Crystal	Symmetry	Case	Method	Remark	Result
Cr3FeCo4	I4/mmm, no. 139	-	DFT-LDA	doubtful	mean density of states in a window of roughly ±0.4 eV centred on EF 1.241 states/eV per atom; spin polarization ratio near the Fermi energy -0.20 %; largest local magnetic moment (spin contribution) 0.974 μB
CuInSb	I4mm, no. 107	-	HSE06+D3(BJ)	-	mean density of states in a window of roughly ±0.2 eV centred on EF 0.320 states/eV per atom; Fermi velocity averaged over the Fermi surface 12.07 10⁵ m/s
Fe3Ni7	C2/m, no. 12	-	DFT (PBEsol)	-	incompressibility 220 GPa
AgAuS	C2/c, no. 15	-	rev-vdW-DF2	doubtful: the cells may differ in a second way, such as a distortion that only some of them made, so their differences needn't come from the stated change	E − E(P21/m ordering) 4.056 meV atom⁻¹
Co5Pt4	I4/mmm, no. 139	-	r2SCAN meta-GGA	-	mean density of states in a window of roughly ±0.2 eV centred on EF 0.818 states/eV per atom; spin polarization ratio near the Fermi energy -69.51 %; largest local magnetic moment (spin contribution) 2.112 μB
Mn3Co	P63/mmc, no. 194	2 GPa	r2SCAN meta-GGA	-	mean atomic volume 10.2 A^3/atom
Nb6MnTl	Pm-3, no. 200	-	PET-OMat-S (machine-learned potential)	-	incompressibility 185 GPa
MnAl6	Cmcm	-2.25% uniaxial strain along [001]	HSE06 hybrid DFT	-	mean density of states in a window of roughly ±0.4 eV centred on EF 0.217 states/eV per atom; ΔE vs. the undeformed cell 3.857 meV atom⁻¹; uniaxial normal stress (compression negative) -3.819 GPa